Simulation summary

Task: estimate the PBEsol ΔSCF on r2SCAN+rVV10 geometries result for TiN(111), with a full layer of F in the places of the next N (remark: its lab check passed, but had no case like this; an idealized termination; its calibration, in a metal, may not carry over).
Answer: BE(Ti 2p3/2, bulk interior) rel. to E<sub>F</sub>, calibrated to one expt. line 454.76 eV

Q: What does PBEsol ΔSCF on r2SCAN+rVV10 geometries give for a surface Ti atom (bonded to H and 8 Si, and to C and Mg of the adsorbate; level with the adsorbate-free surface's top heavy atom) beside intact adsorbed MgCp2 on bare C54-TiSi2(001) (coverage 0.64 per nm²) (remark: its lab check passed, but had no case like this; the thin slab distorts; the surface is metastable, as it has a lower form; partly dissociated, with a bond stretched by over 18%; its calibration, in a metal, may not carry over)?
A: The E<sub>B</sub>(Ti 2p3/2) (E<sub>F</sub> = 0, calibrated to one experimental line) is 453.93 eV.